Simulation summary

freestanding (110)-oriented tetragonal ZrO2 (P42/nmc) thin film with a thickness of 4 cation layers, indexed on a 3.6 × 3.6 × 5.2 Å cell, bare, held to its symmetry
functional: LDA on r²SCAN+rVV10 geometries
remark: not checked against measurements
energy of the parent bulk crystal relative to the bulk monoclinic (P21/c) phase: 54.7 meV per cation